First-principles data

At the PET-OMat-S (machine-learned potential) level, orthorhombic CrAs₂ [Cmc2₁] (remark: without LO-TO splitting) shows a maximum zone-center phonon frequency (no LO-TO splitting) of 288 cm⁻¹.
At the r²SCAN level, Sb_Sn (site 1 of 2) in tetragonal GdRu₄Sn₆ [I4̄2m] (8.33% Sb) shows a DOS within ~0.4 eV of E_F of 0.460 states/eV per atom, a spin polarisation in the vicinity of the Fermi level of -1.57 %, a total magnetization of the cell of 14.19 μ_B and a largest on-site spin moment of 6.819 μ_B.